Simulation summary

We ran BEEF-vdW on intermetallic Au2Cu (space group I4/mmm, tetragonal) (remark: without LO-TO splitting) and found that its highest phonon wavenumber at q = 0 (without LO–TO splitting) is 173 cm⁻¹.

We ran DFT-PBEsol on MgCdZn2Te4 (magnesium cadmium zinc telluride) (space group P-42m, tetragonal) (remark: without LO-TO splitting) and found that its highest phonon wavenumber at q = 0 (without LO–TO splitting) is 265 cm⁻¹.

We ran DFT (LDA) on Al4 Bi1 N1 P2 (space group P-4m2, tetragonal) (cell parameters taken from Al4NP2Sb) (remark: without LO-TO splitting) and found that its highest phonon wavenumber at q = 0 (without LO–TO splitting) is 489 cm⁻¹.

When intermetallic BaPb2 (space group P-3m1, trigonal) is calculated with MACE-MPA-0 (machine-learned potential) (remark: without LO-TO splitting), the highest phonon wavenumber at q = 0 (without LO–TO splitting) is 103 cm⁻¹.